DFT results

Crystal, Space group, Case, experiment, Theory, Remark, Magnetic moment per atom [μ_B/atom]
V₂MoSe₄Te₂, P-6m2, -, -, HSEsol, -, 0.23
RuCo₆Ag₃, P3m1, -, -, HSE06, -, 1.43
Fe₃Pd, Pmmn, -, -, HSE06, -, 2.41
MnRu₂In₃, P4/mmm, -, -, r2SCAN, -, 0.63
CrPd₈, I4/mmm, in the ferromagnetic phase, -, PBEsol, -, 0.24
CoPt₅, P4/mmm, -, -, PBEsol, -, 0.46
CaMgCo₄, F-43m, -, -, r2SCAN, -, 0.99
MoCo₇, Pmmm, at the lattice parameters of FeCo₇, -, PBEsol, -, 1.02
MnFeGe, Pmmn, at p = 8 GPa, -, LDA, -, 1.52
In₂VCl₅Br, I4mm, -, -, r2SCAN, -, 0.11
BiVSe₄, C2/m, at the lattice parameters of BiTaSe₄, -, LDA, -, 0.05
RhSeSO₈, Cm, at p = 4 GPa, -, HSE06+D3(BJ), -, 0.09
MnPd5, Amm2, +1.5% uniaxial strain along [100], -, r2SCAN, -, 0.00
LiLa₂RuO₆, C2/m, (001) plane strained biaxially by -1.2%, -, PBEsol, -, 0.30
Ba₂CuFeO₃S, P4/nmm, (100) plane strained biaxially by -2.4%, -, PBEsol, -, 0.56
VAg8, I4/mmm, on the lattice of VPt8, -, rSCAN, -, 0.38
MoGeO4, I41md, -, -, SCAN+rVV10, -, 0.33
FePt₂, I4₁/amd, in the ferromagnetic phase, -, HSE12s, "doubtful: the run may have ended in a false, metastable or unconverged electronic or spin state", 1.31
Li₇Mn₅O₁₂, P2/m, -, -, r2SCAN, "doubtful: the run may have ended in a false, metastable or unconverged electronic or spin state", 0.70
gupeiite (triiron silicide), -, -, "saturation moment per atom 1.21 μB (D0_3 (AlFe3 type), 6.5 K)", PBEsol, -, 1.17
RhCo3Ni2Cu6, I4/mmm, -, -, LDA, -, 0.52
Mn₃Ge, P6₃/mmc, at p = 16 GPa, "Mn3Ge (D0_22, I4/mmm) at ambient pressure: saturation moment per atom 0.23 μB (298 K, composition Mn3.4Ge)", r2SCAN, -, 1.29
cubic Laves phase uranium dialuminide, -, +2% axial strain in the [001] direction, -, TM, -, 0.87
MnHg3Se4, P-43m, +1% biaxial strain in the (111) plane, -, N12, -, 0.62
Li₂MnCl₄, I-42m, ↑↑↓ spin order, -, PBEsol+U, -, 0.24
Gd2O2Te, I4/mmm, -, -, r2SCAN, -, 2.80
cubic calcium manganite, -, -, -, optB88-vdW, not the ground state, 0.60
H₂MnO₂, C2/m, -, -, vdW-DF-C09, -, 0.00
Co₄SiGe, Pmn2₁, at the lattice parameters of Ru₄SiGe, -, LDA, -, 0.56
HfZr₃Co₄Pd₄In₄, P-43m, -, -, PBEsol, -, 0.19
Sc₄CoCu₃, P4/mmm, -, -, r2SCAN+rVV10, -, 0.07
CoNi₅Cu₄, P4/mmm, -2.4% axial strain in the [100] direction, -, vdW-DF-C09, -, 0.30